First-principles data

Calculations on BaSrCaB2O6 (No. 8) with r2SCAN yield a CBM effective mass of 0.63 m₀.

With mTASK, we obtain for CsRbCdCa2O4 (No. 8) a CBM effective mass of 0.57 m₀.

Calculations on ordered AlSb0.75As0.25 (No. 215) with PBEsol yield a CBM effective mass of 0.17 m₀.

With LDA, we obtain for Al7As5Sb2 (No. 119) a CBM effective mass of 0.16 m₀.

With HSEsol+SOC, we obtain for InGa2BAs4 (Cm) a CBM effective mass of 0.10 m₀.

Calculations on Cu2CdHfSe2Te2 (No. 42) with AM05 (remark: doubtful) yield a CBM effective mass of 0.60 m₀.

With HSE06, we obtain for ordered Ba2GeSe0.5S3.5 (No. 1) (remark: doubtful) a CBM effective mass of 0.56 m₀.

Calculations on Cs2RbWO3F3 (No. 146) with PBEsol yield a CBM effective mass of 2.98 m₀.

With AM05, we obtain for Cd2HgZnTe4 (P-4m2) (remark: doubtful: the gap is so narrow that the bands may be inverted) a CBM effective mass of 0.03 m₀.

With PBEsol, we obtain for CsGaGeBrCl5 (No. 1) a CBM effective mass of 1.09 m₀.

Calculations on TiMnRhSi (titanium manganese rhodium silicide) (No. 216) with SCAN yield a CBM effective mass of 0.55 m₀.

Calculations on SnPtS3Se (No. 12) with r2SCAN yield a CBM effective mass of 0.42 m₀.

Calculations on K2SnHfTeSe3 (No. 6) with r2SCAN (remark: doubtful) yield a CBM effective mass of 0.51 m₀.

Calculations on In2S2Te (No. 109) with r2SCAN yield a CBM effective mass of 0.25 m₀.

Calculations on Na2AsH (No. 107) with r2SCAN yield a CBM effective mass of 0.20 m₀.

With HSE06, we obtain for LaAuS2 (lanthanum gold sulfide) (No. 166) a CBM effective mass of 0.67 m₀.

Calculations on Li2AgAl3Te6 (lithium silver aluminum telluride) (No. 157) with LAK yield a CBM effective mass of 0.33 m₀.

Calculations on LiHfRhSi (lithium hafnium rhodium silicide) (No. 216) with LDA (remark: doubtful) yield a CBM effective mass of 0.90 m₀.

With r2SCAN, we obtain for CuGaSeS (Cc) a CBM effective mass of 0.13 m₀.

With LDA, we obtain for ordered BaAs0.25P2.75 (No. 1) (remark: doubtful) a CBM effective mass of 0.68 m₀.

Calculations on MgAl2Se4 (magnesium aluminum selenide) (No. 82) with LDA yield a CBM effective mass of 0.22 m₀.

Calculations on ordered Hf0.25Zr0.75S0.75Se1.25 (No. 156) with HLE17 yield a CBM effective mass of 0.71 m₀.

Calculations on Hf2TiSe3S3 (No. 1) with rVV10 (remark: doubtful: the gap is so narrow that the bands may be inverted) yield a CBM effective mass of 0.60 m₀.

Calculations on H2AsPZrO6 (P3m1) with LDA (remark: doubtful) yield a CBM effective mass of 0.85 m₀.